DFT results

crystal  symmetry  method  volume [Å³/atom]
GaAlPN  I-4m2  GAM  13.0